Compound; Space group; Case; Theory; Remark; Result; experiment
molybdenum boride MoB₂; P6₃/mmc, #194; -; MACE-MPA-0 (machine-learned potential); -; "C44 164.4 GPa; ν_VRH 0.210; longitudinal sound velocity v_l (polycrystalline) 7.364 km/s; v_t (polycrystal) 4.460 km/s; Debye temperature from elastic constants 699.9 K"; MoB2 (phase not stated): Debye temperature 534 K (calorimetric, low temperature, acoustic modes only convention, low-temperature heat capacity)
SrZnF4; P4/mmm; -; r2SCAN; doubtful: it includes the strain energy of another functional's geometry; E_form -3.3 eV/atom; -
La3YN; Pm-3m; -; MACE-MPA-0 (machine-learned potential); without LO-TO splitting; highest optical phonon frequency at Γ 142 cm⁻¹; -
AlB₅N₆; R32, #155; -; PBE+D3(BJ); -; "unit-cell edge length a 4.527 angstrom; lattice parameter c 19.28 angstrom; ρ 2.402 g/cm3; mean nearest-neighbor separation 1.487 angstrom"; -
ordered MoS₀.₅Se₁.₅; -; free-standing 2D crystal, uniaxial strain ε_yy = -1%, y in-plane and ⊥ shortest lattice vector; PBE+rVV10L; doubtful; ionization potential (IP) 5.3 eV; -
HfSTe; -; free-standing 2D crystal, strained +1% along both in-plane axes; LDA; -; vacuum work function 4.9 eV; -
Li3N; P6/mmm; +1% biaxial strain in the (0001) plane, other dimensions held; AM05; -; effective mass of electrons 0.28 m0; -
intermetallic TaWCo₆; P4/mmm, #123; -; r2SCAN; -; "unit-cell edge length a 3.581 angstrom; lattice parameter c 7.162 angstrom; ρ 12.99 g/cm3; mean nearest-neighbor separation 2.510 angstrom; minimum first-shell coordination distance d_min of W 2.502 angstrom; first-shell W bond distance (max.) 2.532 angstrom"; -
InGa4Sb5; R3m; -0.5% uniaxial strain along [0001]; LDA; -; cell volume per atom 29 Å3/atom; -
zincblende AlN; -; +0.75% [111] uniaxial strain; r2SCAN; -; "total energy per atom referenced to zero strain 0.799 meV/atom; tension-positive uniaxial stress 3.404 GPa"; -
MgZnTe2; R3m; -; PBEsol; -; "G_Hill 16.13 GPa; Hill-averaged Young's modulus 42.91 GPa; C11 67.02 GPa; C12 30.04 GPa; C13 27.39 GPa"; -
AlGaV2Se8; C2; -0.75% biaxial strain in the (001) plane; PBEsol; -; "unit-cell edge length a 7.651 angstrom; length of lattice vector b 10.08 angstrom; lattice parameter c 7.749 angstrom; ρ 4.616 g/cm3; mean nearest-neighbor separation 2.299 angstrom; minimum first-shell coordination distance d_min of Se 2.275 angstrom"; -
InGaSb2; Cm; Cm order with 54% unlike pairs; MACE-MPA-0 (machine-learned potential); -; E_form -0.1 eV/atom; -
InBPSb; R3m; -; PBE+D3(BJ); -; "v_t (polycrystal) 2.960 km/s; Debye temperature from elastic constants 349.1 K"; -
ordered Cd₀.₅Zn₀.₅O; P4mm, #99; cell parameters taken from CdSnO₂; LDA; doubtful; density of states N(E) averaged over approximately E_F ± 0.4 eV 0.128 states/eV per atom; -
Fe₂BiSbO₆; Cm, #8; (100)-plane biaxial strain: -1%; PW91; -; largest atomic spin magnetic moment 3.833 Bohr magnetons; -